When the (100) surface of Au2Ag in Cmcm (4.1 Å film) is calculated with r2SCAN+D3(BJ) (remark: doubtful), the work function is 4.9 eV.
When Na3GaH6 in Fm-3m, cubic is calculated with PBEsol, the formation energy is 0.0 eV per atom.
When Ga4Al4N7As in Cm, monoclinic is calculated with vdW-DF2, the density of states within about 0.4 eV of the Fermi level is 0.037 states/eV per atom.
When Va_V× (site 1 of 2) in V4C2PS in P-6m2, hexagonal (32-atom supercell) is calculated with HSE06, the density of states within about 0.4 eV of the Fermi level is 0.359 states/eV per atom.
When a film with its surfaces parallel to the (100) planes of Sc4GeS3 (thickness ~8 Å, Y replacing the outermost Sc atoms) is calculated with HSE06 (remark: doubtful), the density of states within about 0.2 eV of the Fermi level is 0.239 states/eV per atom.
We ran HSE06 on Va_Pd× in CaPdAlSi2 in I-4m2, tetragonal (45-atom cell, μi = μi(pure element)) (remark: doubtful: it includes the strain energy of another functional's geometry) and found that its formation energy is 2.7 eV.
We ran HSE06 on Pt_Ni in TiCoNiCu in Pmmm, orthorhombic (1 of 8 replaced) and found that its substitution energy is -1.0 eV.
When ordered Sn0.5Si2.5N4 in Pm, monoclinic is calculated with PBEsol, the hole mass (harmonic mean over directions) is 1.256 m_e and the energy of mixing from Si3N4 and Sn3N4 in the P63/m structure is 88.98 meV/atom.
We ran TM on BaMgAg in Pnma, orthorhombic and found that its density of states within about 0.4 eV of the Fermi level is 0.693 states/eV per atom.
When Va_N× (next to 4 In and 2 Sc) in YSc3In2N6 in P2/m, monoclinic (24-atom cell, μi = μi(pure element)) is calculated with PBEsol, the formation energy is 1.7 eV.
When Va_P× (site 7 of 7) in In3GaAl3P7 in Cm, monoclinic (42-atom supercell) is calculated with DD-r2SCANH (remark: doubtful), the net spin moment of the cell is 0.500 μB and the largest spin moment on one atom is 0.040 μB.
We ran mBEEF on ordered YHf0.5Zr0.5N2 in P2/m, monoclinic and found that its density of states within about 0.4 eV of the Fermi level is 0.225 states/eV per atom.
When a two-dimensional crystal of B2NAs in C2, monoclinic (number of layers: 1) is calculated with rev-vdW-DF2, the ionization potential is 5.3 eV.
We ran PBEsol on Si_Al (next to 6 Al and 8 Ru) in Ru3PtAl4 in Pmmm, orthorhombic (1 of 16 replaced) and found that its substitution energy is -0.4 eV.
We ran BLYP on MnAu3Al2 in C2/m, monoclinic (remark: not the ground state) and found that its density of states within about 0.4 eV of the Fermi level is 0.379 states/eV per atom, its spin polarisation near the Fermi level is -30.11 % and its largest spin moment on one atom is 3.837 μB.
We ran PBEsol on In5AlP2As4 in P3m1 and found that its bulk modulus is 61 GPa.